| compound | functional | remark | energy relative to the free atom (at the transition state for passing through) [eV] | energy relative to bulk Au (at the transition state for passing through) [eV] | energy relative to an adatom on the pristine sheet (at the transition state for passing through) [eV] |
|---|---|---|---|---|---|
| lone Au atom on free-standing graphene with a triangular tetravacancy (central C and its three neighbours missing) singly H-terminated at its 6 rim sites | r2SCAN+rVV10 | this method missed its lab check; the highest hop lies on one face, not in the crossing | -0.05 | 3.76 | 0.45 |